Computed values

NiBF5 (space group C2/c)
functional: r2SCAN+rVV10
remark: not the ground state
largest spin moment on one atom: 1.765 μB

MgSiO3 ilmenite, Mo at the Mg position, 1 in 8
functional: DFT-r2SCAN
calculated widest gap near the Fermi level: 3.647 eV
observed: undoped MgSiO3 (enstatite, Pbca): band gap = 8.8 eV (300 K, normal-incidence specular reflectance)

copper silver cadmium iodide CuAgCdI4 (space group C2)
functional: r2SCANh
remark: doubtful: it includes the strain energy of another functional's geometry
energy of mixing from Ag2CdI4 and Cu2CdI4 in the I-42m structure: -0.941 meV/atom

La-Ir-Pt compound La8IrPt5 (space group I-4), neutral Pt antisite on the La site (next to 3 Pt), 28-atom cell
functional: DFT-HSE06
density of states within about 0.4 eV of the Fermi level: 0.577 states/eV per atom

strontium cobalt boride SrCo3B2 (space group P6/mmm), neutral vacant Sr site, 36-atom cell
functional: optB86b-vdW
density of states within about 0.4 eV of the Fermi level: 0.611 states/eV per atom

scandium copper sulfide Sc5CuS8 (space group F-43m), neutral interstitial He, 28-atom cell, from the pure elements
functional: PET-OMat-S (machine-learned potential)
defect formation energy: 0.40 eV

lanthanum palladium platinum germanide La6Pd3PtGe4 (space group C2)
functional: PET-MAD-S 1.6 (machine-learned potential)
energy of formation: -1.00 eV/atom

potassium sodium zinc selenide KNaZnSe2 (space group C2/c)
functional: DFT-PBEsol
volume: 27.5 Å³/atom

K4Au7Ge2 (space group R-3m), Si substituting for Ge, 1 in 4
functional: BLYP
remark: doubtful: it includes the strain energy of another functional's geometry
substitution energy: -0.25 eV

rock-salt InAs (space group Fm-3m), (110) surface, 16.0 Å film
functional: DFT (LDA)
work function: 4.78 eV
observed: InAs (F-43m): work function = 4.9 eV (single crystal, (110) face, n-type)

magnesium lead selenide MgPbSe2 (space group R3m), (11-20)-oriented surface, 12.0 Å film
functional: DFT-r2SCAN
ionization energy: 4.95 eV

Sr-In-Sn compound Sr2InSn (space group P21/m)
functional: DFT-r2SCAN
lattice constant a: 6.636 Å
lattice constant b: 4.675 Å
lattice constant c: 9.646 Å

Mn4SnO8 (space group C2/m), neutral O vacancy (site 2 of 3), 26-atom cell
functional: r2SCAN0
remark: not the ground state; doubtful: the cell, or its vacuum, may be too small for this result
calculated widest gap near the Fermi level: 3.315 eV
calculated gap between filled and empty levels: 3.315 eV

titanium chromium nitride Ti5CrN6 (space group C2/m), (010)-oriented surface, 4.4 Å film
functional: DFT-HSE06
remark: not the ground state; doubtful
work function: 3.33 eV

NbHf4CN4 (space group R3m), neutral interstitial H, 30-atom cell, from the pure elements
functional: DFT (LDA)
remark: doubtful: it includes the strain energy of another functional's geometry
defect formation energy: 1.01 eV

RhSrPF (space group P4/nmm), In at the Rh position, 1 in 8
functional: r2SCAN+SOC
substitution energy: 2.60 eV